First-principles data

At the DFT-r2SCAN level, tetragonal MgRhIr2B (No. 123) shows a nearest-neighbour Ir–B distance of 2.04 Å, a nearest-neighbour Rh–B distance of 2.04 Å and a nearest-neighbour Mg–Ir distance of 2.89 Å.

At the DFT-r2SCAN level, triclinic Ta2Ni9Ir (No. 2) shows a nearest-neighbour Ta–Ni distance of 2.46 Å, a nearest-neighbour Ni–Ni distance of 2.49 Å and a nearest-neighbour Ni–Ir distance of 2.53 Å.